Simulation summary

AuGaTe2 [R3m, No. 160]
functional: GGA-PBEsol
remark: doubtful: it includes the strain energy of another functional's geometry
enthalpy of formation: -0.13 eV per atom

Cd2V2O7 [C2/m], (110) surface, 5.5 Å film
functional: B3LYP
computed direct gap E_g,dir: 4.405 eV

InBGaAl2P5 [R3m, No. 160]
functional: GGA-PBEsol
mean atomic volume: 19.5 A^3/atom

Ga4As3P [P-43m, No. 215]
functional: SCAN
remark: doubtful: it includes the strain energy of another functional's geometry
enthalpy of formation: -0.38 eV per atom

RuPb2 [P42/mnm], (100) surface, 6.7 Å film
functional: r2SCAN+SOC
work function φ: 3.99 eV

CoFe(110) [Pm-3m, No. 221], 11.9 Å film
functional: GGA-PBEsol
avg. NN distance r_NN: 2.390 Å
vertical distance between the film's topmost and bottommost nuclei: 9.971 Å
smallest interatomic separation: 2.324 Å

GeSi2C2Sn [P3m1, No. 156], point defect Ge_Si^{0} (next to 4 C), 24-atom cell, from the pure elements
functional: GGA-PBE
formation energy: 0.60 eV

Cu3AlIn2O6(010) [C2/m, No. 12], 9.5 Å film
functional: r²SCAN
IP: 4.09 eV

Hf2SSe2Te [P3m1, No. 156], under +1.2% of biaxial strain in the (0001) plane (on the ordered crystal's own axes)
functional: PBE+D3(BJ)
unit-cell parameter a: 3.755 Å
c-axis lattice parameter: 12.28 Å

TiS2 [P42/mnm]
functional: GGA-PBEsol
D_calc: 3.276 g/cc
avg. NN distance r_NN: 2.348 Å
unit-cell parameter a: 5.833 Å
c-axis lattice parameter: 3.337 Å
mean nearest-neighbour (NN) distance of sulfur for a coordination number of 3: 2.390 Å
experiment: TiS2 (P-3m1): density 3.21 g/cm³ (polycrystal)

hexagonal close-packed titanium, point defect Mg_Ti, 6.25% Mg
functional: r²SCAN
unit-cell parameter a: 2.941 Å
c-axis lattice parameter: 4.666 Å
mean dopant–neighbour distance over the 12 closest atoms: 2.928 Å
ΔV_atom/V_atom: 0.964 %

I-Cu2WS4 [I-42m], sheet, 1 layer
functional: PBE+D3(BJ)
conduction band minimum below the vacuum level: 4.04 eV